Calculated properties

Within PET-OMat-S (machine-learned potential), B19 TiPt in Pmma (+4.5% uniaxial strain along [001], other dimensions held) is found to have a lowest optical phonon at the zone centre (negative if imaginary) of 55.92 cm⁻¹.
Within LDA (VWN), ordered Sr0.5Ca1.5Zn in #99 is found to have a density of states within about 0.2 eV of the Fermi level of 0.771 states/eV per atom.
BiLaNa2S4 in #10 (under uniaxial strain of +1.5% in the [100] direction) was studied in DFT-PBEsol, where its energy relative to the unstrained cell equals 0.761 meV/atom and its uniaxial stress, positive in tension equals 0.668 GPa.
Within HSE06+D3(BJ), S2Zr in #186 is found to have a calculated smallest direct gap of 2.430 eV.
Within PET-OMAD-S (machine-learned potential), NaO8ScW2 in #82 is found to have a volume of 11.6 Å³/atom.
AgLa3Mg2 in #123 was studied in WC, where its density of states within about 0.2 eV of the Fermi level equals 1.097 states/eV per atom.
Within DFT-r2SCAN, CsCl-type InPd (under uniaxial strain of +2.25% in the [111] direction) (remark: without LO-TO splitting) is found to have a top optical phonon of 144 cm-1.
Hg2PbS4Zn in #121 was studied in TASK, where its hole mass (harmonic mean over directions) equals 0.764 m_e.